Computed values

Within ωB97M-V/SMD//B3LYP-D4, the first transition state in the aqueous cleavage of the Si-Sb bond of SiH2(OH)-SbH2 (a cluster model of antimony-doped silicon) by acid hydrolysis with H3O⁺ (3 further explicit waters, etchant at 1 mol/L, associative path; at this point: 2 H transfers) is found to have a Wiberg bond order between the central Si and the leaving Sb of 0.89, an IAO net charge q(Si) of the central atom of 0.94 e and a leaving Sb atom charge (IAO) of 0.56 e.